First-principles data

At the r2SCAN+rVV10 level, an α-In2Se3-type monolayer of In2S3 (at -1% biaxial strain, uniform polarization reversal at fixed lattice, starting with the fourfold metal below and sixfold above, s is the path length over all atoms) (remark: not checked against measurements) shows an electrostatic potential difference at s = 2.94 Å (top vacuum minus bottom vacuum) of -0.09 V, an electrostatic potential difference at s = 3.35 Å (top vacuum minus bottom vacuum) of 0.21 V, an electrostatic potential difference at s = 3.76 Å (top vacuum minus bottom vacuum) of 0.64 V, an electrostatic potential difference at s = 4.29 Å (top vacuum minus bottom vacuum) of 1.15 V, an electrostatic potential difference at s = 4.71 Å (top vacuum minus bottom vacuum) of 1.42 V and an electrostatic potential difference at s = 5.22 Å (top vacuum minus bottom vacuum) of 1.62 V.